HSE06 ΔSCF predicts that an Al atom (bonded to 5 O at 1.83 to 2.03 Å; 1.8 Å from the defect's centre; 1.7 Å into the amorphous Al2O3 from the interface) at an O vacancy (charge +2; 0.1 Å into the amorphous Al2O3 from the interface) in a stack of amorphous Al2O3 capped with amorphous ZrO2 (remark: atoms' shifts narrowly missed their lab check; one small model of the interface; includes a wider rearrangement of the stack; atoms move off their sites; the defect has rebonded away from its first site; the frozen core made Al's shifts 12% off in test molecules) has an Al 2p binding energy shift relative to the average inside the defect-free amorphous Al2O3 of 0.79 eV.

r2SCAN ΔSCF predicts that a complex of Al replacing B and antisite B on the N sublattice in h-boron nitride (at the measured lattice, charge 0, atom: Al with 3 N at 1.80 to 2.08 Å and 1 B at 2.09 Å, part of the defect) (remark: such values missed their lab check, which had only other elements) has a ΔE_B(Al 2p) relative to Al_B (q = 0) of 0.41 eV, an initial-state contribution to the Al 2p core-level shift relative to substitutional Al on the B site in charge state 0 of 0.97 eV and a final-state relaxation contribution to the Al 2p BE shift (reference: Al on the B sublattice at charge 0) of -0.56 eV.